formula, symmetry, functional, formation energy per atom [eV/atom]
SrPbSe2, R-3m, PET-OMat-S (machine-learned potential), -1.3